First-principles data

With transition-state theory on r2SCAN+rVV10, we obtain for the reaction Mo(CO)6 → Mo(CO)5* + CO* at a full inhibitor layer of butyltrihydroxysilane (bound by Si(nBu)(OH)3 → SiC4H11O3* + ½ H2; 5.6 per nm²) on clean TiN(100) surface (1.78 nm² surface unit cell, gas-phase pressure of 10 Pa) (remark: not checked against measurements; a structure isn't fully relaxed; a surface atom is drawn up, over an unknown barrier; from a constrained structure, not a true saddle; its electronic state is in doubt; the final products' energy is unknown; with estimated vibrations) a log10 of the net rate per site in s⁻¹ at 150 °C, ignoring competing reactions of -113.5, a log10 of the net rate per site in s⁻¹ at 250 °C, ignoring competing reactions of -92.2 and a log10 of the net rate per site in s⁻¹ at 350 °C, ignoring competing reactions of -77.7.
With transition-state theory on rev-vdW-DF2//r2SCAN+rVV10, we obtain for the reaction [C6H5O3P]H* + MoO2Cl2 → [C6H5O3P]MoO2Cl* + HCl at a full inhibitor layer of phenylphosphonic acid (bound by PhPO3H2 + OH* → PC6H6O3* + H2O; 3.4 per nm²), less one molecule per cell, on amorphous SiO2 with 4.1×10¹⁴ OH/cm² (1.45 nm² surface unit cell, gas-phase pressure of 10 Pa) (remark: not checked against measurements; one patch of a glass that a learned potential made; the slab has a lower form; with estimated vibrations) an Arrhenius activation energy of the surface reaction starting from the adsorbed state at 400 °C of 1.00 eV, a common logarithm of the forward reaction rate coefficient (per second, from the adsorbed state) at 400 °C of 5.8 and a log10 of the probability of reaction per gas-surface collision at 400 °C of -3.8.
Calculations on the reaction Al(iBu)3 → C12H26Al* + H* (by C-H scission; Al(iBu)3 = triisobutylaluminium) at a full inhibitor layer of aniline (bound by aniline → C6H6N* + ½ H2; 1.9 per nm²) on clean Ru(0001) (1.57 nm² of surface per supercell) with optB88-vdW//r2SCAN+rVV10 (remark: not checked against measurements) yield an apparent barrier (transition state vs. separated reactants) of -0.61 eV, an ETS − EIS, with the adsorbed state as initial state (IS) of 1.38 eV, a change in transition-state energy on inhibition, inhibited minus uninhibited, most favourable site on each surface of 1.45 eV and an adsorbed-product state energy with respect to the isolated reactants of -1.43 eV.
With transition-state theory on r2SCAN+rVV10, we obtain for the reaction [CH3S]* + HfCl4 → Cl* + [CH3S]HfCl3 at a full inhibitor layer of methanethiol (bound by MeSH + OH* → CH3S* + H2O; 3.3 per nm²), less one molecule per cell, on amorphous HfO2 with 6.7×10¹⁴ OH/cm² (1.19 nm² surface unit cell, gas-phase pressure of 10 Pa) (remark: not checked against measurements; from a constrained structure, not a true saddle; one patch of a glass that a learned potential made; the true top may be higher; with estimated vibrations) a log10 of the pre-exponential factor for the reaction from the adsorbed state in s⁻¹ at 250 °C of 13.1, a common logarithm of the forward reaction rate coefficient (per second, from the adsorbed state) at 250 °C of 5.9 and a log10 of the probability of reaction per gas-surface collision at 250 °C of -0.1.